{"compound": "hexagonal TaScP2Cl2", "space_group": "P-6m2, no. 187", "method": "LDA", "volume [Å³ per atom]": 17.9}
{"compound": "orthorhombic BaSrTi2O6 (BST 50/50)", "space_group": "Amm2, no. 38", "system": "+1% uniaxial deformation along [100]", "method": "GGA-PBEsol", "longest distance from Ba to its first shell of neighbours [Å]": 2.874}
{"compound": "SnSi4Ge5", "space_group": "I-4m2", "system": "+0.5% uniaxial strain along [110]", "method": "PET-MAD-S 1.6 (machine-learned potential)", "volume [Å³ per atom]": 22.8}
{"compound": "RuCuAl2", "space_group": "Cmme", "system": "-2.4% uniaxial strain along [100]", "method": "WC", "density of states within about 0.2 eV of the Fermi level [states/eV per atom]": 0.439}
{"compound": "trigonal Ga4TeSeS2", "space_group": "P3m1, no. 156", "method": "HSE", "calculated band gap [eV]": 0.84}
{"compound": "GaIn2Sc3Se6Te3", "system": "two-dimensional structure", "method": "GGA-PBEsol", "remark": "doubtful", "ionization potential [eV]": 5.33}
{"compound": "tetragonal Pd2BaPSb", "space_group": "P4mm, no. 99", "method": "GGA-PBEsol", "remark": "doubtful: it includes the strain energy of another functional's geometry", "formation energy [eV per atom]": -0.75}
{"compound": "orthorhombic ordered RuGe0.5Si0.5", "space_group": "Pmc21, no. 26", "system": "at the lattice parameters of Ni2GeSi", "method": "WC", "density of states within about 0.2 eV of the Fermi level [states/eV per atom]": 0.715}